{"formula": "MgCdSi2P4", "sg": "I-4", "xc": "LDA", "average volume per atom [Å³/atom]": 20.3}
{"formula": "Pb2CaS3", "sg": "P-3m1", "xc": "LDA", "directionally averaged hole effective mass (harmonic mean) [m_0]": 0.201, "G_Hill [GPa]": 37.69, "isotropic Young's modulus in the Voigt–Reuss–Hill (VRH) scheme [GPa]": 94.99, "elastic constant C11 [GPa]": 111.8, "elastic constant C12 [GPa]": 34.79}
{"formula": "Pt3Rh", "sg": "P-6m2, no. 187", "xc": "r²SCAN", "density of states N(E) averaged over approximately EF ± 0.2 eV [states/eV per atom]": 1.806, "avg. Fermi velocity vF [10⁵ m/s]": 3.042, "direction-averaged Drude plasma frequency [eV]": 6.316, "ab-plane unscreened plasma frequency [eV]": 6.916, "ωp ∥ c [eV]": 4.902, "(ρλ)_avg over directions [10⁻¹⁶ Ω m²]": 5.039}
{"formula": "CaAlGa3O7", "sg": "P1", "xc": "r2SCAN+D3(BJ)-ATM", "mean clamped-ion dielectric constant": 3.018, "polarization-averaged long-wavelength refractive index": 1.737}
{"formula": "Mo8Al3B", "sg": "P422, no. 89", "xc": "PBEsol+DMFT", "maximum long-time d-shell magnetic moment in the paramagnetic phase [μ_B]": 0.100, "largest instantaneous d-shell magnetic moment [μ_B]": 1.769, "mass enhancement m*/m": 1.118}
{"formula": "Pb4CdSTe4", "sg": "R3m, no. 160", "xc": "PBEsol", "remark": "without LO-TO splitting", "highest Γ-point phonon frequency [1/cm]": 187}
{"formula": "TiNbSe", "sg": "P4/nmm, no. 129", "xc": "r2SCAN+D3(BJ)", "density of states N(E) averaged over approximately EF ± 0.4 eV [states/eV per atom]": 0.613}
{"formula": "ordered GaP0.8Sb0.2", "sg": "R3m, no. 160", "xc": "GFN1-xTB (tight binding)", "average volume per atom [Å³/atom]": 23.7}
{"formula": "LaGa2Al2", "sg": "I4/mmm, no. 139", "xc": "HISS", "calculated bandgap [eV]": 0.00}
{"formula": "wurtzite beryllium selenide", "sg": "P6_3mc, no. 186", "case": "biaxial ε∥ = +3%, (11-20) plane", "xc": "PET-OMat-S (machine-learned potential)", "strain energy [meV atom⁻¹]": 16.53, "average in-plane stress (tensile positive) [GPa]": 4.823}
{"formula": "Ir3Rh", "sg": "Pm-3m", "xc": "r²SCAN", "remark": "without LO-TO splitting", "highest Γ-point phonon frequency [1/cm]": 210}
{"formula": "Pb3CdSe4", "sg": "C2/m, no. 12", "case": "biaxial ε∥ = -2.25%, (010) plane", "xc": "r²SCAN", "wavenumber of the lowest-lying optical phonon at the Brillouin zone centre (negative if imaginary) [1/cm]": 45.26}
{"formula": "Ti2Ru3RhAl2", "sg": "P4/mmm", "xc": "r²SCAN", "phonon-limited basal-plane resistivity at room temperature [micro-ohm cm]": 8.328, "ρc (phonon-limited, 300 K) [micro-ohm cm]": 10.38, "electron-phonon coupling constant λ": 0.151, "mean free path le of conduction electrons at room temperature [nm]": 20.54}
{"formula": "YBi3O4Se2", "sg": "Amm2, no. 38", "case": "biaxial ε∥ = -0.5%, (001) plane", "xc": "r2SCAN+rVV10", "strain energy [meV atom⁻¹]": 0.672, "average in-plane stress (tensile positive) [GPa]": -1.169}
{"formula": "Cu2ZnGeS3Te", "sg": "Cm, no. 8", "xc": "PET-MAD-S 1.6 (machine-learned potential)", "average volume per atom [Å³/atom]": 20.5}
{"formula": "LaPrPt10", "sg": "Immm, no. 71", "xc": "PET-OMat-S (machine-learned potential)", "average volume per atom [Å³/atom]": 18.9}
{"formula": "33R-silicon carbide", "sg": "R3m, no. 160", "case": "biaxial ε∥ = -1.5%, (0001) plane", "xc": "PBEsol+D3(BJ)", "calculated bandgap [eV]": 1.79, "measured": "unstrained SiC (33R, R3m): band gap 3.0 eV (4.2 K)"}
{"formula": "gallium tantalate", "sg": "F-43m, no. 216", "xc": "HSE06", "calculated direct gap Eg,dir [eV]": 6.371}
{"formula": "La2Co3Ni", "sg": "R-3m", "xc": "r²SCAN", "remark": "doubtful: it relaxed to a cell whose proportions differ from the given one's by over 8%", "K0 [GPa]": 86}
{"formula": "LuScIn4S8", "sg": "C2/m, no. 12", "case": "biaxial ε∥ = -2%, (010) plane", "xc": "r²SCAN", "remark": "without LO-TO splitting", "highest Γ-point phonon frequency [1/cm]": 304}
{"formula": "Au4Cu3", "sg": "I4/mmm", "xc": "EAM (force field)", "remark": "doubtful: it relaxed to a cell whose proportions differ from the given one's by over 8%; without LO-TO splitting", "highest Γ-point phonon frequency [1/cm]": 206}
{"formula": "WPd2Ag", "sg": "P4/mmm, no. 123", "case": "biaxial ε∥ = +1.5%, (001) plane", "xc": "LDA", "calculated bandgap [eV]": 0.00}
{"formula": "CdCu", "sg": "P-6m2, no. 187", "xc": "PBEsol", "elastic constant C13 [GPa]": 82.04, "elastic constant C33 [GPa]": 188.1, "elastic constant C44 [GPa]": 46.13, "Poisson's ratio νH in the Hill approximation": 0.360, "polycrystalline P-wave velocity [km s⁻¹]": 3.991, "polycrystalline transverse sound velocity [km s⁻¹]": 1.866}
{"formula": "Cr3Al", "sg": "Pm-3n, no. 223", "xc": "HSE06", "remark": "without LO-TO splitting", "highest Γ-point phonon frequency [1/cm]": 438}